gas-phase dissociative electron attachment e⁻ + AlH2(OEt) → AlH2 + OEt⁻ / ωB97M-V//ωB97X-D3(BJ) (remark: not checked against measurements) / thermodynamic threshold energy at 0 K 3.40 eV
gas-phase dissociative electron attachment e⁻ + Sn(dmamp)2 → Sn(dmamp)⁻ (rearranged) + dmamp, dmamp: 1-dimethylamino-2-methyl-2-propoxo / PBE0-D3(BJ)//ωB97X-D3(BJ) (remark: not checked against measurements) / thermodynamic threshold energy at 0 K 3.25 eV
gas-phase dissociative ionization e⁻ + Zn(OiPr)2 → Zn(OiPr) + OiPr⁺ (rearranged) + 2 e⁻ / ωB97M-V//ωB97X-D3(BJ) (remark: not checked against measurements) / thermodynamic threshold energy at 0 K 9.21 eV
the gas-phase dissociative ionization e⁻ + WF5(SH) → WF5⁺ + SH + 2 e⁻ / ωB97M-V//ωB97X-D3(BJ) (remark: not checked against measurements) / thermodynamic threshold energy at 0 K 11.35 eV
gas-phase dissociative electron attachment e⁻ + Co(MeCp)(CO)2 → Co(CO)2⁻ + MeCp / r²SCAN-D4//ωB97X-D3(BJ) (remark: not checked against measurements; the double hybrid and the other functionals disagree; a ground state's spin is unsure) / thermodynamic threshold energy at 0 K 2.71 eV
ionizing collision of an electron with a free SnH molecule yielding Sn + H⁺ + 2e / CCSD(T)//ωB97X-D3(BJ) (remark: not checked against measurements; an atom's spin-orbit lowering may be too small) / thermodynamic threshold energy at 0 K 16.12 eV
gas-phase dissociative electron attachment e⁻ + TiCp2Me2 → TiCpMe2⁻ + Cp / B2GP-PLYP-D3(BJ)//ωB97X-D3(BJ) (remark: not checked against measurements) / thermodynamic threshold energy at 0 K 3.12 eV
the gas-phase dissociative ionization e⁻ + HfCp2(NH2)2 → HfCp(NH2)2 + Cp⁺ + 2 e⁻ / ωB97M-V//ωB97X-D3(BJ) (remark: not checked against measurements) / thermodynamic threshold energy at 0 K 12.35 eV